| Compound | Symmetry | Case | Method | Remark | Result |
|---|---|---|---|---|---|
| zinc-blende GaAs | F-43m | As on Ga's site next to a vacancy of Ga, net spin 1 μB at charge 0 and 0 μB at charge -1 | DD-r2SCAN + one-dimensional multiphonon theory with HSE06 coupling | from an extrapolated curve; other routes probably dominate; such values missed their lab check badly, and real capture can be far faster | direct multiphonon electron capture cross-section at room temperature, charge state 0 7.9e-23 cm² |
| α-quartz SiO2 | P3221 | Mg on Si's site next to a vacancy of O, net spin 0 μB at charge 0 and 1 μB at charge -1, in a metastable form at charge 0 | r2SCAN + one-dimensional multiphonon theory with HSE06 coupling | it has rearranged away from the named sites; the carrier changes its orbital on the way; one vibration describes it poorly; other routes probably dominate; such values missed their lab check badly, and real capture can be far faster | hole-capture cross section of the -1 charge state at room temperature, direct multiphonon process 5.3e-17 cm² |